Calculated properties

| formula | space group | case | theory | result |
|---|---|---|---|---|
| GeSeTe | No. 11 | - | G0W0 from HSE06 with spin-orbit coupling | E_inv (G0W0, negative for inverted bands) -0.67 eV; G0W0 class margin 0.67 eV |
| LiMn3 | Fm-3m | double counting: fixed, bands: pbesol, kelvin: 600 | PBEsol+DMFT at 600 K with a fixed double counting, paramagnetic | DMFT gap in the paramagnetic phase 0.0 eV; maximum single-axis long-lived local moment of the paramagnetic phase from DMFT 3.62 μB; maximum DMFT instantaneous local moment √⟨m_z²⟩ 3.74 μB |
| CrNbO5 | No. 129 | - | r2SCAN+U+rVV10 | magnetic moment 0.14 μ_B/atom |
| AlMn4Rh | No. 38 | - | r²SCAN | volume per atom 14.1 Å³/atom |